Calculated properties

| Formula | Space group | System | Method | Remark | Result |
|---|---|---|---|---|---|
| V7Rh | No. 139 | (001) biaxial strain, ε = -2% | LAK | doubtful: the average over energy may be far from the value at the Fermi level itself, and can even change the other way | density of states within about 0.2 eV of the Fermi level 0.839 states/eV per atom |
| Rb3CoH6 | No. 225 | - | HSE | - | calculated smallest direct gap 4.467 eV; median energy of the optical transitions 8.318 eV |
| Nb6AgAu3 | No. 38 | - | r2SCAN+SOC | - | volume 17.6 Å³/atom |
| Ca4Sb2S | I4/mmm | - | PET-MAD-S 1.6 (machine-learned potential) | - | volume 31.1 Å³/atom |